Computed values

Formula & Case & Theory & Wiberg bond index (WBI) for the In-P bond to the departing group & IAO charge on the central In atom [e] & IAO partial charge of the leaving phosphorus atom [e] \\
\hline
InP cluster model In(OH)2(H2O)-PH2 in the intermediate state of its In–P bond-breaking reaction with OH⁻ in water & 1 further explicit water, etchant at 1 mol/L, hydrolysis; at this point: with the bond broken and no new group other than water on the metal & ωB97M-V/SMD//B3LYP-D4 & 0.04 & 1.57 & -0.68 \\